RPBE gives substitutional Ni on the Si sublattice at the Σ5 (310)/[001] STGB in fluorite NiSi₂ (1 antisite/0.92 nm²) (remark: not checked against measurements) a ΔE_seg for the lowest-energy segregation site, bulk NiSi₂ substitutional reference (negative = attractive) of 0.07 eV.